Calculated properties

crystal & space group & system & functional & remark & result \\
\hline
tetragonal Ga2CuPd & P4/mmm & on the lattice of PdCuAl2 & PBEsol & - & density of states N(E) averaged over approximately EF ± 0.2 eV 0.222 states/eV per atom; Drude ħω_p (rms average over x, y and z) 7.173 eV; intraband plasma energy for polarisation parallel to the basal plane 7.313 eV; c-axis unscreened plasma energy 6.883 eV; ⟨ρλ⟩ (orientational average) 11.01 10⁻¹⁶ Ω m²; basal-plane resistivity scaling figure of merit (ρ0λ) 10.69 10⁻¹⁶ Ω m² \\
orthorhombic ZnHg3S2Te2 & Pmm2 & -1.2% biaxial strain in the (001) plane & Stillinger-Weber (force field) & without LO-TO splitting & highest phonon wavenumber at q = 0 (without LO–TO splitting) 416 cm-1 \\
rhombohedral SnGe3SSe3 & R3m & - & PBEsol & - & enthalpy of formation -0.29 eV per atom \\
orthorhombic Sn2CdPb3Te6 & Amm2 & - & rSCAN & - & density of states N(E) averaged over approximately EF ± 0.4 eV 0.105 states/eV per atom \\
orthorhombic SnGa2Mn6Si3 & Cmmm & - & MACE-MPA-0 (machine-learned potential) & - & K0 108 GPa \\
monoclinic ScLuSi2O7 & C2 & - & PBEsol & - & volume 12.0 A^3/atom \\
triclinic Sb4O7 & P-1 & - & r2SCAN+D3(BJ)-ATM & - & volume 14.6 A^3/atom \\
tetragonal HgCdSe2 & I-42d & - & PET-OMAD-S (machine-learned potential) & - & volume 28.5 A^3/atom \\
tetragonal HfSe & I41md & - & HSE06 & - & volume 19.0 A^3/atom \\
Nb3Te & Pm-3n & - & PET-OMAD-S (machine-learned potential) & - & enthalpy of formation -0.23 eV per atom \\
monoclinic BiMgS2I & C2/m & - & r2SCAN+D3(BJ)-ATM & doubtful: differences from other cells or methods may come from unequal k-meshes, smearings or other settings & mean high-frequency relative permittivity 6.952 \\
tetragonal InZn3La & I4mm & - & PBEsol & - & K0 74 GPa \\